First-principles data

## CaY4S4 (space group C2/m)
DFT-r2SCAN results
CIELAB lightness L*: 77
a* value: -4
CIELAB b* (+ yellow, − blue): 25
CIELAB chroma C*: 25

## CaIn (space group Pm-3m)
DFT-r2SCAN results
CIELAB lightness L*: 81
a* value: 10
CIELAB b* (+ yellow, − blue): 2
CIELAB chroma C*: 11

## BaSr2Ga4 (space group Immm)
DFT-r2SCAN results
CIELAB lightness L*: 71
a* value: 5
CIELAB b* (+ yellow, − blue): 0.00
CIELAB chroma C*: 5

## PrAgAs2 (space group Pnma)
DFT-r2SCAN results
CIELAB lightness L*: 73
a* value: 1
CIELAB b* (+ yellow, − blue): -2
CIELAB chroma C*: 2